compound & space group & system & functional & remark & smallest-magnitude principal value of the ⁶⁹Ga hyperfine tensor [MHz] & ⁶⁹Ga principal hyperfine coupling constant (second largest in magnitude) [MHz] & ⁶⁹Ga A-tensor eigenvalue of largest magnitude [MHz] \\
\hline
zinc-blende GaAs & F$\bar{4}$3m & substitutional nitrogen impurity at the arsenic site paired with a substitutional selenium impurity at the arsenic site, charge 0, spin 1/2, about Cs symmetry, nucleus: Ga with 4 As at 2.45 to 2.47 Å, 7.61 Å from the atom with the most spin, mean of 2 alike & DFT-HSE06 & this charge is never the stable one; the cell is far too small for this state; rough, as it's sensitive to the k-mesh; the isotropic part lacks core polarization & 146 & 148 & 153 \\
wurtzite GaN & - & substitutional scandium impurity at the gallium site paired with the nitrogen self-interstitial, charge +2, spin 1/2, about Cs symmetry, nucleus: Ga with 4 N at 1.92 to 1.97 Å, 4.68 Å from the atom with the most spin, mean of 2 alike & DFT-HSE06 & the isotropic part lacks core polarization & 2.80 & 3.07 & 5.21 \\